compound & symmetry & system & method & remark & computed band gap [eV] \\
\hline
BaSr4La & Amm2 & - & PBEsol & - & 0.00 \\
FeNiPdV & P2/m & - & PBEsol & - & 0.00 \\
GaPtV & Cmcm & -1.5% axial strain in the [010] direction & HSE12s & - & 0.00 \\
B11 TiAu & P4/nmm & - & HSE06 & - & 0.00 \\
AlBaLaO4 & I4mm & - & HSE06 & - & 4.22 \\
orthorhombic BaO3Si & - & - & GLLB-SC & - & 8.66 \\
Sr2ZnH6 & P-3m1 & - & M06-SX & - & 2.56 \\
rhombohedral AlBiO3 & R3c & biaxially strained by -1% in the (10-10) plane & PBEsol & - & 2.70 \\
NaCa3Ta2O9 & P-3m1 & - & HSE06 & - & 0.00 \\
C2NiO6Pb & R-3m & at 2.5 gigapascals & HSE06 & doubtful: the k-points may have missed a band edge, or a crossing of bands & 4.44 \\
Al8As3P5 & Amm2 & Amm2 ordered phase, 54% dissimilar pairs & HSE06 & - & 1.96 \\
MgIn7 & Fm-3m & - & HSE06 & - & 0.00 \\